First-principles data

crystal & symmetry & system & functional & remark & near-Fermi-level density of states (DOS, window half-width ≈ 0.4 eV) [states/eV per atom] \\
\hline
TiTaAl6 & P4/mmm & Ga substituting for Al (next to 8 Al and 4 Ta), 1 in 24 & DFT-PBE & - & 0.307 \\
wilkmanite (Ni3Se4) & C2/m & S substituting for Se (5-fold site), 25% S & DFT (LDA) & - & 0.645 \\
InSbTe3 & - & Pb replacing Sb in a sheet, x_Pb = 14.3% & DFT-PBEsol & doubtful: the average over energy may be far from the value at the Fermi level itself, and can even change the other way & 0.204 \\
cubic PtZn2 & Fm-3m, No. 225 & Au replacing Pt, 1-in-8 replacement & DFT-PBE & - & 0.325 \\